Computed values

LC-ωPBE + transition-state theory with a kT/h prefactor predicts that a near-interface dangling-bond defect on a Si atom bonded to three O atoms, in SiO2 on (001) silicon (model 3) (3.6 Å into the amorphous SiO2 from interface 2, total charge 0, reaction: Si• + H2O → Si-OH + H) (remark: one path at one site in one model; the released atom ends up bonded, not free; not checked against measurements) has a log₁₀ of the forward reaction rate (s⁻¹) including zero-point energy at 125 °C of 2.4 and a log₁₀ of the forward reaction rate (s⁻¹) including zero-point energy at 400 °C of 6.9.
HISS + transition-state theory with a kT/h prefactor gives a C₃≡Si• centre near the nitrided SiO2/4H-SiC interfaces on the polar faces (0.7 Å into the 4H-SiC from interface 1, the Si face, (0001), of 4H-SiC against nitrided SiO2, total charge +1, reaction: Si-H + H on an anion → bare Si + H2) (remark: one path at one site in one model; the same calculation in HSE06 missed its lab check) a log₁₀ of the forward reaction rate (s⁻¹) including zero-point energy at 125 °C of -1.4 and a log₁₀ of the forward reaction rate (s⁻¹) including zero-point energy at 400 °C of 4.7.
HSE06 + transition-state theory with a kT/h prefactor predicts that a regular silicon–oxygen bond near the interface of amorphous SiO2 deposited on amorphous InGaZnO4 (model 2) (2.1 Å into the amorphous SiO2 from interface 1, total charge 0, reaction: Si-O + HCl → Si-Cl + H-O) (remark: one path at one site in one model; may include a change elsewhere in the stack; not checked against measurements) has a log₁₀ of the forward reaction rate (s⁻¹) including zero-point energy at 125 °C of -7.2, a log₁₀ of the forward reaction rate (s⁻¹) including zero-point energy at 400 °C of 1.3, a log10 of the ZPE-corrected reverse rate constant in s⁻¹ at 125 °C of 8.5 and a log10 of the ZPE-corrected reverse rate constant in s⁻¹ at 400 °C of 10.5.